silanol-terminated SiO2(101) in the α-cristobalite structure, αOH = 4.9 OH/nm² (single silanols only), reaction O-SiH(NMe2)2* + H2O2 → O-Si(NMe2)2(OH)* + H2O (oxidant's insertion; following O-H* + SiH(NMe2)3 → O-SiH(NMe2)2* + HNMe2; the grafted Si is bonded to one O of the surface), 1.63 nm² slab cell by transition-state theory on HSE06-D3(BJ)//r2SCAN+rVV10 (remark: not checked against measurements) => log10 k (s⁻¹) for barrier crossing from the adsorbed state, 300 °C 2.9, log10 k (s⁻¹) for barrier crossing from the adsorbed state, 400 °C 4.5
amorphous In-Ga-Mg oxide (In:Ga:Mg = 1:1:1) by r2SCAN (remark: a learned potential made the glass; not checked against measurements) => O coordination number distribution, CN = 3 35 %, O coordination number distribution, CN = 4 62 %, O coordination number distribution, CN = 5 3 %
near-surface diffusion of atomic S into the Ir(111) slab, 1.7 S/nm², most stable surface site → most stable subsurface site within the top 2.15 Å by rev-vdW-DF2 (remark: not checked against measurements) => overall energy barrier without zero-point correction 4.32 eV, ZPE correction to Ea -0.01 eV, kinetic prefactor (300 °C) 4.9e+12 s⁻¹
cubic diamond (C), vacancy–vacancy complex (V_C–V_C), charge 0, spin 1, about C2 symmetry, nucleus: C with 4 C at 1.54 to 1.57 Å, 3.86 Å from the atom with the most spin, mean of 2 alike by r2SCAN on HSE06 geometries (remark: the ground state is unsure; may be spin-contaminated; in a test radical the isotropic part was over 25% off the all-electron value) => ¹³C isotropic hyperfine parameter a_iso 13.4 MHz, dipolar ¹³C hyperfine coupling constant T (A∥ = a_iso + 2T) 1.93 MHz